[LDA] ZnTe, (10-10) film, about 11 Å thick: ionization potential = 5.44 eV
[PBEsol] trirutile MgTa₂O₆(001) surface, 9.2 Å thick layer: ionization potential = 7.59 eV